According to rev-vdW-DF2, CH2C(C)CH* dissociation into CH2CC* and CH* on Ru(10-11) has a d(C–C) at the saddle point for the bond being cleaved of 1.98 Å, an abs(ν_imag) at the TS, rigid slab of 381 cm-1, a net QTAIM charge on the adsorbate in the transition state of -1.10 e and a ZPE correction to the forward barrier of -0.07 eV.